Calculated properties

r2SCAN+rVV10 run on CrSbSe3 [Pnma] finished: largest single-site spin moment (m_max) = 3.035 μ_B
HSE06 run on LaSe2 [P21/c], Bi substituting for Se (next to 1 Se), 1 in 16 (remark: doubtful: it includes the strain energy of another functional's geometry) finished: energy of substitution = 1.43 eV
HSE06 run on ordered Si0.5Ge0.1Sn0.4 [I-4m2, tetragonal], P dopant on a Si site (PSi) (site 3 of 3), on 1 of 15 sublattice sites (remark: doubtful: it includes the strain energy of another functional's geometry) finished: energy of substitution = 0.41 eV
MS0 run on AgAuCaSr [F-43m, cubic], (110)-oriented surface, film thickness 5.2 Å finished: electron work function = 2.38 eV
HISS run on V5Co [Cmmm] finished: N(E) within ~0.2 eV of EF = 0.520 states/eV per atom
r²SCAN run on Ta5Si3N [P63/mcm] finished: N(E) within ~0.4 eV of EF = 0.345 states/eV per atom
LDA run on Hg5Be2Te7 [Cm, monoclinic], neutral Hg-site vacancy (VHg) (site 4 of 5), 42-atom host supercell (remark: doubtful) finished: total magnetization of the cell = 0.151 μ_B, largest single-site spin moment (m_max) = 0.009 μ_B
SCAN run on Cr3Ta4 [P6/mmm, hexagonal] finished: N(E) within ~0.4 eV of EF = 0.814 states/eV per atom
MACE-MPA-0 (machine-learned potential) run on Sr2PtAl [R3m] finished: bulk modulus = 24 GPa
SevenNet-0 (machine-learned potential) run on CrTi2Si2 [P4/mbm, tetragonal] finished: elastic tensor component C44 = 82.12 GPa, highest zone-center phonon frequency of the computed cell = 486.0 1/cm, Poisson's ratio from the Hill-averaged bulk and shear moduli = 0.346, longitudinal wave velocity of the polycrystalline aggregate = 7.172 km/s, polycrystalline shear wave velocity = 3.478 km/s, Debye temperature from elastic constants = 480.2 K
optPBE-vdW run on TiTa [Cmmm] finished: N(E) within ~0.2 eV of EF = 1.746 states/eV per atom
HSE06 run on ordered Hf0.4Zr0.6S1.4Se0.6, vanadium dopant on a Hf site (next to 2 S and 4 Se) in a sheet, on 1 of 4 sublattice sites finished: cell parameter a = 3.670 angstrom, unit cell dimension b = 31.85 angstrom, thickness between the outermost atoms = 3.241 angstrom, mean distance between the dopant and its 6 nearest neighbours = 2.515 angstrom, relative variation of the area per atom = -1.462 %
HSE06 run on CuSnBiTe3 [P21/m], (010) surface, 8.5 Å film finished: ionization potential (IP) = 5.03 eV
r²SCAN run on Al2Ga2NP3 [P1, triclinic], neutral Ga-site vacancy (VGa) (next to 1 N), 32-atom simulation cell, with respect to the elemental phases finished: formation energy E_f = 3.57 eV
SevenNet-0+D3(BJ) (machine-learned potential) run on ScTaO4 [Pmn21] (remark: without LO-TO splitting) finished: highest Γ-point phonon frequency = 988 1/cm
r2SCAN+SOC run on VRh5 [Cmmm], (010) surface, 5.6 Å film (remark: doubtful: it includes the strain energy of another functional's geometry) finished: surface energy γ = 2.30 J/m2
HSE06 run on Sn3Si3CGe5 [Cm, monoclinic], neutral Ge-site vacancy (VGe) (site 2 of 5), 36-atom host supercell finished: N(E) within ~0.4 eV of EF = 0.125 states/eV per atom
PET-OMat-S (machine-learned potential) run on Ni5Cu [P-6m2], (11-20) surface, 3.7 Å film finished: surface energy γ = 2.26 J/m2
HSEsol run on PtCu4, (001) film, about 7 Å thick finished: theoretical energy band gap = 0.00 eV
SevenNet-0 (machine-learned potential) run on Sn7Ir5 [I4mm, tetragonal], Co dopant on an Ir site (CoIr) (9-fold site), on 1 of 15 sublattice sites finished: energy of substitution = 0.40 eV
WC run on ScSH [P-6m2, hexagonal], (11-20)-oriented surface, film thickness 3.5 Å finished: surface energy γ = 1.06 J/m2
WC run on InNi3 [P6_3/mmc, hexagonal], Ag dopant on a Ni site (AgNi), Ag doping level: 16.7% (remark: doubtful) finished: N(E) within ~0.4 eV of EF = 1.032 states/eV per atom, total magnetization of the cell = 0.000 μ_B
TM run on AlZr3C2 MAX phase finished: N(E) within ~0.4 eV of EF = 0.308 states/eV per atom
rVV10 run on 1T-TaSe2 [P-3m1, trigonal] finished: N(E) within ~0.4 eV of EF = 0.524 states/eV per atom
r2SCAN+SOC run on BiP [P2/m, monoclinic], neutral P-site vacancy (VP), 32-atom supercell, Bi-rich conditions (remark: doubtful: it includes the strain energy of another functional's geometry) finished: formation energy E_f = 1.32 eV
GGA-PBEsol run on CuSc4Te [P2_1/m, monoclinic], S dopant on a Te site (STe), on 1 of 4 sublattice sites finished: energy of substitution = -0.74 eV
GGA-PBEsol run on Ti3GaN [P4/mbm] finished: bulk modulus = 178 GPa
GGA-PBEsol run on Si4PN3 [C2/m, monoclinic] finished: median optical transition energy = 4.192 eV, alloy formation enthalpy from the Pnnm parent compounds SiN and SiP = 248.7 meV/atom
HSE06 run on Mg6ZnBeS8 [Amm2, orthorhombic] finished: ρ = 2.345 g/cc, average nearest-neighbor distance = 2.317 angstrom, cell parameter a = 7.835 angstrom, unit cell dimension b = 7.831 angstrom, unit-cell parameter c = 11.00 angstrom, average distance between Be and its 4 nearest neighbours = 2.165 angstrom
r2SCAN+rVV10 run on NbTiGe2Si2 [C2, monoclinic], (100)-oriented surface, film thickness 8.5 Å finished: electron work function = 4.34 eV
r²SCAN run on MoHfN2 [P-6m2, hexagonal], neutral Mo-on-N antisite defect (MoN) (next to 2 Hf and 3 Mo), 32-atom simulation cell, with respect to the elemental phases finished: formation energy E_f = 5.46 eV
r²SCAN run on PtCoFe [Imm2, orthorhombic], (100)-oriented surface, film thickness 3.9 Å finished: N(E) within ~0.2 eV of EF = 0.960 states/eV per atom, spin polarization ratio near the Fermi energy = -71.78 %, largest single-site spin moment (m_max) = 3.182 μ_B